Simulation summary

The reaction O-SiH2(NHtBu)* + iPrOH → O-SiH2(OiPr)* + tBuNH2 (co-reactant's ligand exchange; following O-H* + SiH2(NHtBu)2 → O-SiH2(NHtBu)* + tBuNH2; the grafted Si is bonded to one O of the surface) on α-cristobalite SiO2(101) with 4.9 single silanols per nm² (1.63 nm² cell) was studied in RPBE//r²SCAN+rVV10 (remark: not checked against measurements), where its adsorption energy prior to reaction (negative values indicate binding) equals -0.23 eV, its overall reaction energy ΔE (isolated reactants → isolated products) equals -0.37 eV and its E$_{rxn}$ at the preferred site among those considered (non-interacting reactants to non-interacting products) equals -0.43 eV.